Computed values

formula, symmetry, functional, remark, atomic volume [A^3/atom]
AgCl₆Fr₂Sc, "Fm3̄m, #225", r2SCAN, -, 29.2
LaIrAl, P-62m, PBEsol, -, 20.3
TaW3N4, P-6m2, PBEsol, -, 10.2
Ag₂Au₂Ti₅Zr₃, "Imm2, #44", EAM (force field), doubtful: it relaxed to a cell whose proportions differ from the given one's by over 8%, 19.3
Ag₄CaMg₂, "I4/mmm, #139", PBEsol, -, 19.7
Ti2TaNbC4, P4mm, PBEsol, -, 10.5
BiSSbSe₂, "P2/m, #10", r2SCAN+D3(BJ)-ATM+SOC, -, 27.1
Br₃CsIn, "P1̄, #2", SevenNet-l3i5 (machine-learned potential), -, 46.4
Cl₄MgTl₂, "C2/m, #12", HSE06, -, 28.1
As₂HfMg, "R3̄m, #166", PET-OMat-S (machine-learned potential), -, 20.8
As₂FeHf₅Zr, "Amm2, #38", PBEsol, -, 18.3
Al₃CuRu, "I4mm, #107", r2SCAN, -, 13.5
Ti6AuGa5, Immm, PET-MAD-S 1.6 (machine-learned potential), -, 15.6
GdMnSb2O8, P2, HSE06, -, 12.1
AlBa₂Ir, "R3m, #160", HSE12s, -, 37.1
Al₆CuRu₃, "Amm2, #38", MACE-MPA-0 (machine-learned potential), -, 13.7